DFT results

When orthorhombic Li1 Pa1 S3 Tl1 (Cmcm, No. 63) is calculated with DFT-r2SCAN, the electron effective mass along [100] is 5.3 mₑ, the electron effective mass along b is 5.5 mₑ and the electron m* (∥ c) is 7.7 mₑ.

When Ag3OsF8 (P2) is calculated with r2SCAN+rVV10, the electron effective mass along b is 15 mₑ.

We ran DFT-r2SCAN on BaCaTi2N4 (P4mm) and found that its effective mass of electrons in the (001) plane is 0.22 mₑ.

When tetragonal Fe1 O6 Ti1 W1 (P4_2nm, No. 102) is calculated with r2SCAN+U, the effective mass of electrons in the (001) plane is 2.6 mₑ and the electron m* (∥ c) is 1.4 mₑ.